DFT results

Calculations on an isolated sheet of monoclinic PdTaNbS₆ (Cm) (2 layers) with r²SCAN+D3(BJ) yield an average DOS within approximately ±0.2 eV of the Fermi level of 0.121 states/eV per atom.